Crystal & Case & Method & Remark & Result \\
\hline
initially adsorbate-free p(2×2) asymmetric-dimer Si(100) slab with F added at an areal density of 8.5 nm⁻² & one impact of a neutral 25 eV Ar atom, projectile launched perpendicular to the surface, aimed to miss fluorine at height 1.4 Å by 0.78 Å and silicon at depth 0.1 Å by 0.24 Å, 0 K substrate, negative depths lie above the highest host atom & r2SCAN molecular dynamics & one trajectory, not a mean & kinetic energy of the slab (at 1.2 fs) 0.00 eV; kinetic energy of the slab (at 7.1 fs) 0.00 eV; kinetic energy of the slab (at 13 fs) 0.06 eV; kinetic energy of the slab (at 20.4 fs) 3.37 eV; kinetic energy of the slab (at 29.6 fs) 13.59 eV; kinetic energy of the slab (at 41.1 fs) 13.40 eV \\
restructured amorphous Si₃N₄ with fluorine and NH & one impact of a neutral 5 eV H atom, incident at 0° to the surface normal, trajectory 1.77 Å from H (height 0.7 Å above the top) and 1.30 Å from a top-level N, 0 K slab, depth zero at the host's highest atom and increasing inward & r2SCAN molecular dynamics & one trajectory, not a mean; a learned potential made the glass & kinetic energy of the slab (at 12.4 fs) 0.16 eV; kinetic energy of the slab (at 14.7 fs) 0.31 eV; kinetic energy of the slab (at 19.4 fs) 0.23 eV; kinetic energy of the slab (at 26 fs) 0.23 eV; kinetic energy of the slab (at 33.1 fs) 0.35 eV; kinetic energy of the slab (at 37.5 fs) 0.25 eV \\
initially bare monoclinic HfO2(-111), after adding 10.7 HF per nm² & one impact of a neutral 25 eV Ar atom, normally incident, aimed 1.26 Å from H at depth 0.3 Å and 1.79 Å from F at depth 0.2 Å, substrate temperature 0 K, depths relative to the highest substrate atom, negative above it & r2SCAN molecular dynamics & the total energy wasn't well conserved; one trajectory, not a mean & kinetic energy of the slab (at 1.2 fs) 0.00 eV; kinetic energy of the slab (at 7.1 fs) 0.00 eV; kinetic energy of the slab (at 13 fs) 0.02 eV; kinetic energy of the slab (at 19.1 fs) 0.33 eV; kinetic energy of the slab (at 25.6 fs) 2.00 eV; kinetic energy of the slab (at 32.8 fs) 4.20 eV \\
clean (111)-oriented copper surface & one impact of a neutral 50 eV Ar atom, θ = 0° from the surface normal, impact parameters b_1 = 1.39 Å and b_2 = 1.43 Å (both top-layer Cu), T_slab = 0 K, depth = 0 at the topmost host atom, negative above & r2SCAN molecular dynamics & one trajectory, not a mean & kinetic energy of the slab (at 0.8 fs) 0.00 eV; kinetic energy of the slab (at 5 fs) 0.00 eV; kinetic energy of the slab (at 9.2 fs) 0.00 eV; kinetic energy of the slab (at 13.4 fs) 0.01 eV; kinetic energy of the slab (at 17.8 fs) 0.13 eV; kinetic energy of the slab (at 22.7 fs) 2.72 eV \\